First-principles data

* Mn₂Cu₉Sb [P4/mmm, no. 123], at 1.5 gigapascals: PBEsol+SOC net moment 0.69 μB per atom
* Ir₃Ge [Fm3̄m, no. 225]: PBEsol volume 14.5 Å³ per atom
* Cu₄Al₂InBS₈ [C2, no. 5], +1% (001) biaxial strain: HSE06 calculated smallest direct gap 2.628 eV
* HIrS₂ [Pmn2₁, no. 31]: r²SCAN+D3(BJ) energy of formation -0.41 eV per atom
* TaPt₂ [Fd3̄m, no. 227], at the lattice parameters of TaCo₂: BLYP density of states within about 0.2 eV of the Fermi level 0.732 states/eV per atom
* Hf₄Pd₃Au [Pm, no. 6]: r2SCAN density 13.55 g/cm³, mean distance to the nearest neighbour 2.778 Å, lattice constant a 5.462 Å, lattice constant b 4.401 Å, lattice constant c 6.272 Å, β of the conventional cell 90.14 °
* stannite Cu₂ZnGeTe₄, -0.5% (110) biaxial strain: r2SCAN lattice constant a 6.022 Å, lattice constant c 11.93 Å, density 5.956 g/cm³, mean distance to the nearest neighbour 2.573 Å, shortest distance from Te to its first shell of neighbours 2.547 Å, longest distance from Te to its first shell of neighbours 2.666 Å [experimental value: unstrained Cu2ZnGeTe4 (stannite, I-42m): a = 5.977, c = 11.883 Å (300 K), density 6.067 g/cm³ (300 K, X-ray)]
* In₆P₄AsSb [P3m1, no. 156], at 6 gigapascals: r2SCAN change in volume -7.938 %
* SrCaSnGeSe₄ [P2/m, no. 10]: HSE06 lattice constant a 7.348 Å, lattice constant b 4.243 Å, lattice constant c 7.385 Å, density 4.853 g/cm³, mean distance to the nearest neighbour 2.984 Å
* MnAu [Pm-3m]: r²SCAN+rVV10 net moment 0.00 μB per atom
* SrNbS₃ [Pm3̄m, no. 221]: HSE06 volume 22.3 Å³ per atom
* LaInZnTeSe₂ [Pm, no. 6]: HSE06 calculated band gap 1.43 eV